{"formula": "BiLi2Te4Y", "sg": "#10", "xc": "r²SCAN", "remark": "without LO-TO splitting", "highest Γ-point phonon frequency [cm^-1]": 206}
{"formula": "COZr4", "sg": "#10", "xc": "WC", "D(E) averaged from about 0.2 eV below to about 0.2 eV above EF [states/eV per atom]": 0.975}
{"formula": "NiRu3", "sg": "C2/m", "xc": "MACE-MPA-0 (machine-learned potential)", "remark": "without LO-TO splitting", "highest Γ-point phonon frequency [cm^-1]": 171}
{"formula": "N3Ta2Zr", "sg": "#190", "xc": "LAK", "D(E) averaged from about 0.4 eV below to about 0.4 eV above EF [states/eV per atom]": 0.230}
{"formula": "tetragonal PtS", "xc": "r²SCAN", "Hill shear modulus [GPa]": 35.59, "Young's modulus (Voigt–Reuss–Hill average) [GPa]": 98.69, "elastic tensor component C11 [GPa]": 214.9, "elastic tensor component C12 [GPa]": 58.27, "elastic tensor component C13 [GPa]": 128.1, "elastic tensor component C33 [GPa]": 322.6}
{"formula": "GeSr2", "sg": "#225", "xc": "WC", "remark": "without LO-TO splitting", "highest Γ-point phonon frequency [cm^-1]": 119}
{"formula": "B4Ga3P7", "sg": "#160", "case": "on the lattice of Ga3B4As7", "xc": "r²SCAN", "⟨dNN⟩ [angstrom]": 2.139, "average distance from the P site to its 4 nearest neighbors [angstrom]": 2.249}
{"formula": "ordered Pd4Te0.5S0.5", "sg": "#81", "xc": "r²SCAN", "D(E) averaged from about 0.4 eV below to about 0.4 eV above EF [states/eV per atom]": 0.508, "ω_max(Γ) of the simulation cell [cm^-1]": 267.6, "ΔH_mix relative to Pd4S (P-421c) and Pd4Te (P-421c) [meV per atom]": 2.637}